According to PET-OMat-S (machine-learned potential), the (010) surface of CuHgSI (Pna21) (8.3 Å film) has a surface energy of 0.18 J/m2.